Computed values

r2SCAN meta-GGA gives an O vacancy with added H and OH near the interface of SiO2 on Si(001) (model 3) (0.4 Å into the amorphous SiO2 from interface 1) (remark: one site in one model; a lower structure may be missing; its depth differs with its charge; not checked against measurements) a passivation reaction energy (negative if exothermic) exchanging atoms with H2 molecules and O2 molecules at a Fermi level at mid-gap of Si of -3.95 eV and a passivation reaction energy (negative if exothermic) from H2O (Fermi level at mid-gap of Si) of -1.47 eV.
HSE06 hybrid DFT predicts that an O vacancy with added OH near the interface of nitrided SiO2 on the polar faces of 4H-SiC (d = 0.9 Å into nitrided a-SiO2, interface 1 (4H-SiC Si face, (0001))) (remark: one site in one model; a lower structure may be missing; not checked against measurements) has a passivation reaction energy (negative if exothermic) exchanging atoms with H2 molecules and O2 molecules (Fermi level at mid-gap of 4H-SiC) of -4.40 eV and a passivation reaction energy (negative if exothermic) from H2O, releasing 1/2 H2, Fermi level at mid-gap of 4H-SiC of -1.78 eV.